Computed values

According to r2SCAN+rVV10, a surface Rh atom (bonded to H and 9 Rh, and to Si of the adsorbate; 0.1 Å above the adsorbate-free surface's top heavy atom) beside intact adsorbed SiH(NMe2)3 on clean Rh(111) (surface concentration Γ = 1.01 nm⁻²) (remark: partly dissociated, with a bond stretched by over 18%; at best metastable, as a reacted form is lower) has a Rh-H bond distance of 1.69 Å, a d_min(Rh–Rh) of 2.66 Å, a max. Rh-Rh bond distance of 2.76 Å and a length of the Rh-Si bond to the adsorbed species of 2.58 Å.